Computed values

We ran HSEsol on Zn₂NiCu [P4/mmm] and found that its density of states within about 0.2 eV of the Fermi level is 0.295 states/eV per atom and its mean Fermi velocity is 8.055 10⁵ m/s. When MgCN₂ [R-3m] (biaxial ε_∥ = +1.5%, (0001) plane) is calculated with HSE06, the volume is 11.2 Å³ per atom. We ran HSE06 on Ta₃Pt₄Cu [Pmmm] and found that its bulk modulus is 252 GPa. When ZrIrCuIn [F-43m] is calculated with BEEF-vdW, the lowest optical phonon at the zone centre (negative if imaginary) is 88.97 cm⁻¹.